Calculated properties

Ni(CO)₄ adsorbed on the I-precovered (4.3 nm⁻²), Ni/Si-terminated NiSi(111) surface (1.16 nm² cell) was studied in rev-vdW-DF2, where its net Bader charge of the adsorbate equals -0.05 e, its adsorbate-induced work function change equals 0.02 eV and its ω_max of the adsorbate (harmonic) equals 2098 cm-1.
An F atom (bonded to Zr of the surface) of intact adsorbed ClF3 on hydroxylated monoclinic ZrO₂ (1̄11) facet with 4.5 μ-OH groups per nm² (coverage 0.75 per nm²) was studied in PBEsol ΔSCF on r2SCAN+rVV10 geometries (remark: not checked against measurements; at best metastable, as a reacted form is lower), where its F 1s XPS chemical shift with respect to the F atom of gas-phase ClF₃ that is bound to Cl and lies 1.71 Å from its non-hydrogen neighbour equals -3.58 eV.
A substitutional Au dopant paired with an interstitial Li atom in diamond cubic silicon (charge -1, Cs but nearly C3v symmetry) was studied in RPBE at r2SCAN's lattice, where its length of the Li–Au bond at the defect center in a supercell of 64 lattice sites with single-k-point sampling equals 2.457 Å.
one C atom on freestanding graphene bearing a divacancy whose 4 pore-rim carbon atoms have been exchanged for N (at the transition state for passing through) was studied in r2SCAN+rVV10 (remark: changing places with one of the sheet's atoms may be far easier), where its total magnetization equals 0.00 Bohr magnetons.
A Pd substitutional on Zn in B4 zinc oxide (charge 0, spin 1, about Cs symmetry, nucleus: Pd with 4 O at 2.12 to 2.14 Å, part of the defect and with the most spin) was studied in HSE06 hybrid DFT (remark: transition-metal guests' couplings missed their lab check; the orbital term is left out, and may be large), where its isotropic hyperfine constant a_iso of palladium-105 equals 85.4 MHz and its anisotropic hyperfine parameter b for ¹⁰⁵Pd (A∥ = a + 2b) equals -7.16 MHz.
The reaction W-O + NH3 → W-NH2 + H-O of one molecule with one W-O bond in a-WO₃ (at one 1.7 Å bond picked as typical, with the attacked W bonded to 5 O, and the leaving O to 1 W) was studied in r2SCAN on r2SCAN+rVV10 geometries (remark: barely checked against measurements; a learned potential made the glass; its cells are open ones, with large voids; probably about 0.2 eV too low, to judge by coupled cluster on molecules; the search is unsure in glasses with a metal; the attacked bond doesn't fully break), where its E_TS (vs. free gas + empty glass) equals 0.82 eV and its ΔE‡ relative to the molecule's lowest minimum beside the bond equals 1.92 eV.
Within r2SCAN-D4//ωB97X-D3(BJ), the gas-phase dissociative electron attachment e⁻ + AsMe2(SiMe3) → AsMe2⁻ + SiMe3 (remark: not checked against measurements) is found to have a thermochemical threshold at 0 K of 2.08 eV.
Within transition-state theory with Eckart tunneling on ωB97M-V//ωB97X-D3(BJ), the protolytic elimination of CH₄ from Si(CH₃)₄ + HBr to form SiBr(CH₃)₃ in the gas phase (remark: this method missed its lab check on rates) is found to have a base-10 logarithm of the high-pressure-limit probability of reaction per collision at 100 °C of -22.6, a base-10 logarithm of the high-pressure-limit probability of reaction per collision at 200 °C of -18.6, a base-10 logarithm of the high-pressure-limit probability of reaction per collision at 300 °C of -15.9 and a base-10 logarithm of the high-pressure-limit probability of reaction per collision at 400 °C of -14.0.
Within LAK on r2SCAN geometries, an O atom (bonded to 2 In and 2 Zn; 2.61 Å from the defect) at interstitial H (charge -1; as H on metal; nearest metals Zn at 2.0 Å, In at 2.0 Å, Zn at 2.0 Å, Zn at 2.3 Å and Zn at 3.1 Å) in non-crystalline In-Zn oxide of metal composition In:Zn = 2:1 (remark: such values missed their lab check; a learned potential made the glass; it may ionize in a larger cell; usually not the lowest form at this charge) is found to have an oxygen-17 quadrupolar coupling C_Q of 2.29 MHz.
Within r2SCAN on HSE06 geometries, Sn on Hf's site next to interstitial Cu in monoclinic HfO2 in P21/c (charge 0, spin 1/2, about C1 symmetry, nucleus: O with 1 Sn at 2.15 Å and 3 Hf at 2.15 to 2.23 Å, 2.15 Å from the atom with the most spin) (remark: this charge is never the stable one; in a test radical the isotropic part was over 25% off the all-electron value) is found to have an isotropic ¹⁷O hyperfine constant A_iso of -43.2 MHz and an electron–nuclear dipolar coupling constant T for ¹⁷O (A∥ = A_iso + 2T) of -7.55 MHz.
A (210)-oriented surface of titanium carbide in Fm3̄m (15.5 Å slab, relaxed in the 1×1 cell, cut between atomic planes 0.97 Å apart, with Ti and C outermost on both sides, for the C atom 1.79 Å below the outermost atom) was studied in r2SCAN meta-GGA (remark: may depend on the slab's thickness), where its outward displacement from the ideal bulk position equals 0.10 Å, its in-plane displacement from the bulk position equals 0.01 Å, its Bader effective charge Q equals -1.82 e and its shortest carbon-titanium distance equals 2.05 Å.
Within r2SCAN meta-GGA, Nb diffusion along the Σ5 (210)[001] symmetric tilt grain boundary in fcc Rh (remark: this method missed its lab check) is found to have a segregation energy relative to the most stable site in bulk Rh (negative = favourable) of -0.10 eV.
a free-standing (0001) film of 7 cation layers cut from wurtzite (P63mc) ZnO (2×2 cell, with 2 × (OH⁻ added on the positive face and H⁺ added on the negative face), doped with 1 Ca for Zn per 36 Å² cell, dopants in the middle layers) was studied in r2SCAN+rVV10 (remark: not checked against measurements), where its solution energy (taking up rock-salt CaO and giving off wurtzite ZnO) equals 0.787 eV per Ca.
An interstitial Mo atom in wurtzite gallium nitride in P6₃mc (charge +2, spin 1, about Cs symmetry, nucleus: Ga with 3 N at 1.81 to 2.07 Å, 1 Mo at 2.31 Å and 1 Ga at 2.73 Å, 2.31 Å from the atom with the most spin) was studied in HSE06 hybrid DFT (remark: the isotropic part lacks core polarization), where its gallium-69 hyperfine parameter along the principal axis of weakest coupling equals -107 MHz, its middle principal value of A(⁶⁹Ga) by magnitude equals -108 MHz and its ⁶⁹Ga A-tensor eigenvalue of largest magnitude equals -112 MHz.
H₂O(a) → OH(a) + H(a) on the Ru(0001) surface with a preadsorbed chlorine density of 6.9 atoms/nm² (1.02 nm² cell) was studied in rev-vdW-DF2 (remark: this method missed its lab check on clean surfaces' barriers), where its reaction barrier measured from the adsorbed reactant equals 1.31 eV, its reverse activation barrier from the separately adsorbed products equals 0.68 eV, its transition-state energy referenced to the vapor-phase reactant equals 0.58 eV and its TS energy shift, covered minus clean surface, gas-referenced equals 0.38 eV.
Within HSE06 ΔSCF on r2SCAN+rVV10 geometries, a Fe atom (in FeHS; bonded to S, and to 2 O of the surface) of the adsorbed product of the step O-Fe(C5H5)* + H2S → O-Fe(SH)* + CpH (earlier: FeCp2 binds at O-H and loses Cp as CpH) on α-cristobalite SiO2(101) with 4.9 single silanols per nm² (coverage 0.61 per nm²) (remark: not checked against measurements; the product may have lower forms; less sure, as electrons probably drifted into a level that the hole pulls down; about the mean of a spin-split line; functionals disagree widely; less sure for a transition metal in a compound) is found to have a core-level Fe 2p3/2 binding-energy shift (relative to Fe bonded to 10 C in gaseous FeCp2) of 2.81 eV.